{"formula": "single Mg adatom at a type-A step edge (square microfacet) of Al(111)", "xc": "r2SCAN+rVV10", "remark": "this method missed its lab check on barriers", "E_d on the upper terrace (hop mechanism) [eV]": 0.019, "diffusion barrier for hopping along the lower step edge [eV]": 0.236, "step-edge crossing barrier for a downward hop, referenced to the adatom at the upper edge [eV]": 0.207, "saddle-point energy for hopping down the step relative to the terrace-diffusion saddle point [eV]": 0.166, "activation energy for step descent via the exchange mechanism, starting at the upper edge [eV]": 0.114, "Ehrlich-Schwoebel (ES) barrier, exchange mechanism, as descent saddle minus terrace saddle [eV]": 0.072}
{"formula": "individual Al adatom at the Pd(111) B-step with triangular microfacets", "xc": "RPBE", "remark": "the same calculation in r2SCAN+rVV10 missed its lab check on barriers; the adatom is metastable, as it's lower once it enters or rearranges the surface; the slab's magnetism may be an artefact", "E_d on the upper terrace (hop mechanism) [eV]": 0.148, "diffusion barrier for hopping along the lower step edge [eV]": 0.272, "step-edge crossing barrier for a downward hop, referenced to the adatom at the upper edge [eV]": 0.555, "saddle-point energy for hopping down the step relative to the terrace-diffusion saddle point [eV]": 0.422, "activation energy for step descent via the exchange mechanism, starting at the upper edge [eV]": 0.069, "Ehrlich-Schwoebel (ES) barrier, exchange mechanism, as descent saddle minus terrace saddle [eV]": -0.064}
{"formula": "In/Ag(100), single adatom at a close-packed step", "xc": "r2SCAN+rVV10", "remark": "this method missed its lab check on barriers", "E_d on the upper terrace (hop mechanism) [eV]": 0.357, "diffusion barrier for hopping along the lower step edge [eV]": 0.228, "step-edge crossing barrier for a downward hop, referenced to the adatom at the upper edge [eV]": 0.530, "saddle-point energy for hopping down the step relative to the terrace-diffusion saddle point [eV]": 0.236, "activation energy for step descent via the exchange mechanism, starting at the upper edge [eV]": 0.365, "Ehrlich-Schwoebel (ES) barrier, exchange mechanism, as descent saddle minus terrace saddle [eV]": 0.072}
{"formula": "Au/W(110), single adatom at a close-packed step", "xc": "PBEsol", "remark": "the same calculation in r2SCAN+rVV10 missed its lab check on barriers", "E_d on the upper terrace (hop mechanism) [eV]": 0.258, "diffusion barrier for hopping along the lower step edge [eV]": 0.279, "step-edge crossing barrier for a downward hop, referenced to the adatom at the upper edge [eV]": 0.262, "saddle-point energy for hopping down the step relative to the terrace-diffusion saddle point [eV]": 0.010}
{"formula": "individual Hf adatom at the Rh(111) B-step with triangular microfacets", "xc": "r2SCAN+rVV10", "remark": "this method missed its lab check on barriers; the slab's magnetism may be an artefact", "E_d on the upper terrace (hop mechanism) [eV]": 0.331, "diffusion barrier for hopping along the lower step edge [eV]": 0.406, "step-edge crossing barrier for a downward hop, referenced to the adatom at the upper edge [eV]": 1.124, "saddle-point energy for hopping down the step relative to the terrace-diffusion saddle point [eV]": 0.963, "activation energy for step descent via the exchange mechanism, starting at the upper edge [eV]": 0.244, "Ehrlich-Schwoebel (ES) barrier, exchange mechanism, as descent saddle minus terrace saddle [eV]": 0.084}
{"formula": "single Fe adatom at a type-A step edge (square microfacet) of Ru(0001)", "xc": "RPBE", "remark": "the same calculation in r2SCAN+rVV10 missed its lab check on barriers", "E_d on the upper terrace (hop mechanism) [eV]": 0.238, "diffusion barrier for hopping along the lower step edge [eV]": 0.646, "step-edge crossing barrier for a downward hop, referenced to the adatom at the upper edge [eV]": 0.532, "saddle-point energy for hopping down the step relative to the terrace-diffusion saddle point [eV]": 0.488, "activation energy for step descent via the exchange mechanism, starting at the upper edge [eV]": 0.610, "Ehrlich-Schwoebel (ES) barrier, exchange mechanism, as descent saddle minus terrace saddle [eV]": 0.566}
{"formula": "individual Hf adatom at the Ti(0001) B-step with triangular microfacets", "xc": "PBEsol", "remark": "the same calculation in r2SCAN+rVV10 missed its lab check on barriers; the adatom is metastable, as it's lower once it enters or rearranges the surface", "E_d on the upper terrace (hop mechanism) [eV]": 0.010, "diffusion barrier for hopping along the lower step edge [eV]": 0.349, "step-edge crossing barrier for a downward hop, referenced to the adatom at the upper edge [eV]": 1.532, "saddle-point energy for hopping down the step relative to the terrace-diffusion saddle point [eV]": 1.507, "activation energy for step descent via the exchange mechanism, starting at the upper edge [eV]": 0.296, "Ehrlich-Schwoebel (ES) barrier, exchange mechanism, as descent saddle minus terrace saddle [eV]": 0.271}